Relaxed structures from a DFT study of the ligand transfer O* + TiF4 → O-TiF3* + F*, which hands F to a top Sn atom (originally bonded to 5 O) on bare rutile SnO2(110)

They can include metastable forms and reference structures, such as a clean host or a free molecule. Learned potentials proposed many of the starting structures, and made any amorphous part.

A slab (F4O96Sn48Ti), relaxed in r2SCAN+rVV10 with the first 72 atoms held:
149
Lattice="11.7086 0 0 4.0184 10.9974 0 0 0 27.5" pbc="T T F"
O 7.163 0.916 6
O 9.784 2.749 6
O 12.405 4.582 6
O 3.318 6.415 6
O 5.939 8.248 6
O 8.56 10.081 6
Sn 5.852 0 7.164
Sn 8.473 1.833 7.164
Sn 11.095 3.666 7.164
Sn 13.716 5.498 7.164
Sn 4.628 7.331 7.164
Sn 7.25 9.164 7.164
O 9.682 0.104 7.285
O 4.644 1.728 7.286
O 12.303 1.937 7.285
O 7.265 3.561 7.286
O 3.216 3.77 7.285
O 9.886 5.394 7.286
O 5.837 5.603 7.285
O 12.507 7.226 7.286
O 8.458 7.436 7.285
O 3.42 9.059 7.286
O 11.079 9.269 7.285
O 6.041 10.892 7.286
Sn 11.706 0 7.57
Sn 2.619 1.833 7.57
Sn 5.24 3.666 7.57
Sn 7.861 5.498 7.57
Sn 10.482 7.331 7.57
Sn 13.104 9.164 7.57
O 7.163 0.916 8.616
O 9.784 2.749 8.616
O 12.405 4.582 8.616
O 3.318 6.415 8.616
O 5.939 8.248 8.616
O 8.56 10.08 8.616
O 11.706 0 9.556
O 2.619 1.833 9.556
O 5.24 3.666 9.556
O 7.861 5.499 9.556
O 10.482 7.332 9.556
O 13.103 9.165 9.556
Sn 7.163 0.916 10.634
Sn 9.784 2.749 10.634
Sn 12.405 4.582 10.634
Sn 3.317 6.415 10.634
Sn 5.939 8.248 10.634
Sn 8.56 10.081 10.634
O 9.226 0.756 10.745
O 5.099 1.077 10.744
O 11.847 2.589 10.745
O 7.72 2.91 10.744
O 2.76 4.421 10.745
O 10.341 4.743 10.744
O 5.381 6.254 10.745
O 12.962 6.576 10.744
O 8.002 8.087 10.745
O 3.875 8.409 10.744
O 10.623 9.92 10.745
O 6.496 10.242 10.744
Sn 1.308 0.916 10.898
Sn 3.929 2.749 10.898
Sn 6.551 4.582 10.898
Sn 9.172 6.415 10.898
Sn 11.793 8.248 10.898
Sn 14.414 10.081 10.898
O 11.706 0 12.166
O 2.619 1.833 12.166
O 5.24 3.666 12.166
O 7.861 5.498 12.166
O 10.482 7.331 12.166
O 13.104 9.164 12.166
O 7.186 0.905 12.713
O 9.82 2.743 12.734
O 12.408 4.556 12.746
O 3.302 6.404 12.731
O 5.934 8.251 12.72
O 8.552 10.081 12.718
Sn 8.485 1.84 13.99
Sn 13.702 5.486 14.036
Sn 4.623 7.318 13.981
Sn 7.25 9.156 13.991
Sn 9.878 10.994 13.974
O 4.698 1.671 14.084
O 7.302 3.507 14.121
Sn 11.108 3.67 14.073
O 3.19 3.827 14.141
O 9.926 5.344 14.148
O 5.796 5.656 14.144
O 12.542 7.171 14.134
O 8.417 7.492 14.142
O 3.46 9.001 14.127
O 11.044 9.324 14.143
O 9.65 0.149 14.178
Sn 2.641 1.836 14.195
O 12.274 1.965 14.205
Sn 13.103 9.15 14.249
O 6.073 10.83 14.163
Sn 15.719 10.98 14.224
Sn 5.249 3.661 14.252
Sn 7.865 5.493 14.251
Sn 10.484 7.328 14.258
O 7.142 0.92 15.313
O 9.743 2.759 15.34
O 5.928 8.247 15.331
O 8.558 10.086 15.329
O 12.429 4.6 15.405
O 3.314 6.454 15.35
O 2.766 1.791 16.185
O 5.26 3.639 16.271
O 7.841 5.515 16.265
O 10.476 7.369 16.274
O 13.142 9.096 16.275
O 4.04 10.862 16.29
Sn 7.153 0.912 17.296
O 11.826 2.55 17.273
Sn 3.299 6.442 17.336
Sn 5.956 8.217 17.312
Sn 8.58 10.058 17.313
Sn 1.388 0.917 17.405
Sn 9.765 2.764 17.359
O 9.187 0.768 17.46
O 2.769 4.479 17.541
Sn 12.427 4.511 17.486
O 10.4 4.699 17.486
O 7.726 2.828 17.566
O 5.321 6.308 17.598
O 7.97 8.139 17.616
O 10.606 9.969 17.583
O 6.525 10.175 17.593
O 5.119 1 17.652
Sn 3.944 2.767 17.731
Sn 6.556 4.568 17.717
Sn 9.202 6.387 17.71
O 13.015 6.506 17.688
Sn 11.809 8.229 17.738
O 3.944 8.409 17.713
Sn 14.38 10.095 17.69
O 2.482 1.858 18.761
O 11.726 0.37 18.922
O 5.242 3.669 18.902
O 7.864 5.498 18.868
O 10.478 7.342 18.892
O 13.12 9.208 18.902
F 10.049 2.633 19.358
F 12.3 3.819 19.494
Ti 11.804 1.894 20.047
F 1.424 1.894 21.179
F 10.717 1.344 21.295

A slab (F4O96Sn48Ti), relaxed in r2SCAN+rVV10 with the first 72 atoms held:
149
Lattice="11.7086 0 0 4.0184 10.9974 0 0 0 27.5" pbc="T T F"
O 7.163 0.916 6
O 9.784 2.749 6
O 12.405 4.582 6
O 3.318 6.415 6
O 5.939 8.248 6
O 8.56 10.081 6
Sn 5.852 0 7.164
Sn 8.473 1.833 7.164
Sn 11.095 3.666 7.164
Sn 13.716 5.498 7.164
Sn 4.628 7.331 7.164
Sn 7.25 9.164 7.164
O 9.682 0.104 7.285
O 4.644 1.728 7.286
O 12.303 1.937 7.285
O 7.265 3.561 7.286
O 3.216 3.77 7.285
O 9.886 5.394 7.286
O 5.837 5.603 7.285
O 12.507 7.226 7.286
O 8.458 7.436 7.285
O 3.42 9.059 7.286
O 11.079 9.269 7.285
O 6.041 10.892 7.286
Sn 11.706 0 7.57
Sn 2.619 1.833 7.57
Sn 5.24 3.666 7.57
Sn 7.861 5.498 7.57
Sn 10.482 7.331 7.57
Sn 13.104 9.164 7.57
O 7.163 0.916 8.616
O 9.784 2.749 8.616
O 12.405 4.582 8.616
O 3.318 6.415 8.616
O 5.939 8.248 8.616
O 8.56 10.08 8.616
O 11.706 0 9.556
O 2.619 1.833 9.556
O 5.24 3.666 9.556
O 7.861 5.499 9.556
O 10.482 7.332 9.556
O 13.103 9.165 9.556
Sn 7.163 0.916 10.634
Sn 9.784 2.749 10.634
Sn 12.405 4.582 10.634
Sn 3.317 6.415 10.634
Sn 5.939 8.248 10.634
Sn 8.56 10.081 10.634
O 9.226 0.756 10.745
O 5.099 1.077 10.744
O 11.847 2.589 10.745
O 7.72 2.91 10.744
O 2.76 4.421 10.745
O 10.341 4.743 10.744
O 5.381 6.254 10.745
O 12.962 6.576 10.744
O 8.002 8.087 10.745
O 3.875 8.409 10.744
O 10.623 9.92 10.745
O 6.496 10.242 10.744
Sn 1.308 0.916 10.898
Sn 3.929 2.749 10.898
Sn 6.551 4.582 10.898
Sn 9.172 6.415 10.898
Sn 11.793 8.248 10.898
Sn 14.414 10.081 10.898
O 11.706 0 12.166
O 2.619 1.833 12.166
O 5.24 3.666 12.166
O 7.861 5.498 12.166
O 10.482 7.331 12.166
O 13.104 9.164 12.166
O 7.141 0.923 12.717
O 9.816 2.757 12.723
O 12.413 4.571 12.747
O 3.299 6.387 12.723
O 5.94 8.271 12.717
O 8.549 10.096 12.731
Sn 8.478 1.837 13.958
Sn 4.622 7.328 13.957
Sn 7.255 9.168 14.011
Sn 9.866 10.993 14.011
O 9.636 0.157 14.11
O 7.311 3.51 14.115
Sn 11.109 3.68 14.053
Sn 13.697 5.49 14.053
O 5.803 5.664 14.11
O 8.417 7.495 14.134
O 3.452 8.999 14.115
O 11.038 9.328 14.134
O 4.673 1.676 14.179
Sn 2.617 1.835 14.24
O 12.274 1.984 14.182
Sn 5.254 3.676 14.214
O 3.182 3.813 14.183
O 9.921 5.344 14.152
O 12.542 7.177 14.152
O 6.08 10.847 14.178
Sn 15.71 10.988 14.214
Sn 7.863 5.503 14.252
Sn 10.481 7.334 14.256
Sn 13.099 9.164 14.252
O 7.174 0.925 15.318
O 9.763 2.727 15.317
O 3.345 6.427 15.317
O 5.927 8.24 15.318
O 12.404 4.583 15.42
O 8.563 10.076 15.369
O 5.316 3.696 16.218
O 15.671 10.937 16.219
O 2.624 1.825 16.32
O 7.838 5.519 16.271
O 10.459 7.365 16.269
O 13.092 9.194 16.271
Sn 7.168 0.921 17.299
Sn 9.785 2.742 17.301
Sn 3.324 6.412 17.3
Sn 5.933 8.245 17.299
Sn 8.572 10.063 17.386
Sn 1.22 0.874 17.538
O 5.123 1.057 17.536
O 11.809 2.58 17.473
Sn 4 2.818 17.537
O 2.781 4.455 17.472
Sn 12.398 4.592 17.516
O 10.33 4.663 17.513
O 13.041 6.559 17.513
O 6.507 10.212 17.535
O 9.192 0.808 17.612
O 7.754 2.851 17.601
O 5.344 6.305 17.612
O 7.937 8.139 17.615
O 3.919 8.357 17.601
O 10.598 9.999 17.615
Sn 6.576 4.596 17.737
Sn 9.178 6.403 17.714
Sn 11.802 8.238 17.714
Sn 14.392 10.061 17.736
O 5.23 3.624 18.847
O 4.059 10.992 18.847
O 2.708 1.706 18.938
O 7.867 5.509 18.905
O 10.481 7.334 18.871
O 13.093 9.162 18.904
F 12.492 4.458 19.433
F 8.339 10.396 19.597
Ti 3.348 0.799 20.334
F 2.068 0.136 21.299
F 4.418 1.776 21.287

A slab (F4O96Sn48Ti), relaxed in r2SCAN+rVV10 with the first 72 atoms held:
149
Lattice="11.7086 0 0 4.0184 10.9974 0 0 0 27.5" pbc="T T F"
O 7.163 0.916 6
O 9.784 2.749 6
O 12.405 4.582 6
O 3.318 6.415 6
O 5.939 8.248 6
O 8.56 10.081 6
Sn 5.852 0 7.164
Sn 8.473 1.833 7.164
Sn 11.095 3.666 7.164
Sn 13.716 5.498 7.164
Sn 4.628 7.331 7.164
Sn 7.25 9.164 7.164
O 9.682 0.104 7.285
O 4.644 1.728 7.286
O 12.303 1.937 7.285
O 7.265 3.561 7.286
O 3.216 3.77 7.285
O 9.886 5.394 7.286
O 5.837 5.603 7.285
O 12.507 7.226 7.286
O 8.458 7.436 7.285
O 3.42 9.059 7.286
O 11.079 9.269 7.285
O 6.041 10.892 7.286
Sn 11.706 0 7.57
Sn 2.619 1.833 7.57
Sn 5.24 3.666 7.57
Sn 7.861 5.498 7.57
Sn 10.482 7.331 7.57
Sn 13.104 9.164 7.57
O 7.163 0.916 8.616
O 9.784 2.749 8.616
O 12.405 4.582 8.616
O 3.318 6.415 8.616
O 5.939 8.248 8.616
O 8.56 10.08 8.616
O 11.706 0 9.556
O 2.619 1.833 9.556
O 5.24 3.666 9.556
O 7.861 5.499 9.556
O 10.482 7.332 9.556
O 13.103 9.165 9.556
Sn 7.163 0.916 10.634
Sn 9.784 2.749 10.634
Sn 12.405 4.582 10.634
Sn 3.317 6.415 10.634
Sn 5.939 8.248 10.634
Sn 8.56 10.081 10.634
O 9.226 0.756 10.745
O 5.099 1.077 10.744
O 11.847 2.589 10.745
O 7.72 2.91 10.744
O 2.76 4.421 10.745
O 10.341 4.743 10.744
O 5.381 6.254 10.745
O 12.962 6.576 10.744
O 8.002 8.087 10.745
O 3.875 8.409 10.744
O 10.623 9.92 10.745
O 6.496 10.242 10.744
Sn 1.308 0.916 10.898
Sn 3.929 2.749 10.898
Sn 6.551 4.582 10.898
Sn 9.172 6.415 10.898
Sn 11.793 8.248 10.898
Sn 14.414 10.081 10.898
O 11.706 0 12.166
O 2.619 1.833 12.166
O 5.24 3.666 12.166
O 7.861 5.498 12.166
O 10.482 7.331 12.166
O 13.104 9.164 12.166
O 7.183 0.907 12.716
O 9.818 2.749 12.734
O 3.292 6.409 12.726
O 5.933 8.257 12.716
O 8.552 10.087 12.719
O 12.406 4.56 12.75
Sn 5.857 0 13.98
Sn 8.487 1.841 13.985
Sn 13.699 5.484 14.047
Sn 4.622 7.322 13.968
Sn 7.25 9.161 13.988
O 4.694 1.672 14.106
O 7.306 3.507 14.126
Sn 11.106 3.674 14.075
O 3.19 3.825 14.144
O 5.796 5.658 14.132
O 12.538 7.17 14.133
O 8.415 7.494 14.135
O 11.035 9.324 14.127
O 9.654 0.151 14.175
Sn 2.635 1.838 14.214
O 12.271 1.971 14.199
O 9.919 5.343 14.152
Sn 7.86 5.497 14.25
O 3.46 9.01 14.151
Sn 13.096 9.153 14.22
O 6.073 10.833 14.16
Sn 4.017 10.99 14.235
Sn 5.249 3.664 14.252
Sn 10.48 7.327 14.257
O 7.158 0.914 15.318
O 9.755 2.735 15.345
O 3.33 6.452 15.326
O 5.931 8.25 15.322
O 8.551 10.09 15.334
O 12.417 4.586 15.418
O 2.721 1.799 16.214
O 13.077 9.132 16.229
O 5.281 3.638 16.27
O 7.824 5.527 16.264
O 10.459 7.367 16.271
O 4.048 10.918 16.318
Sn 7.159 0.907 17.299
Sn 3.316 6.421 17.311
Sn 5.956 8.226 17.299
Sn 8.56 10.083 17.319
O 11.804 2.556 17.413
Sn 9.773 2.763 17.358
O 9.199 0.771 17.528
Sn 1.378 0.966 17.523
O 2.787 4.481 17.476
Sn 12.417 4.566 17.517
O 10.35 4.683 17.465
O 5.132 1.016 17.626
O 7.745 2.824 17.603
O 5.334 6.317 17.606
O 13.035 6.563 17.554
O 7.966 8.156 17.614
O 3.935 8.396 17.649
O 10.591 9.97 17.598
Sn 14.351 10.031 17.575
O 6.498 10.187 17.626
Sn 3.948 2.782 17.73
Sn 6.559 4.574 17.717
Sn 9.187 6.387 17.708
Sn 11.787 8.219 17.733
O 2.58 1.822 18.824
O 5.257 3.67 18.903
O 7.859 5.502 18.878
O 10.469 7.327 18.89
O 13.116 9.207 18.86
O 11.623 0.166 18.959
F 12.392 4.406 19.436
F 10.004 2.513 19.554
Ti 11.063 1.196 20.317
F 9.992 0.249 21.3
F 0.674 1.735 21.297
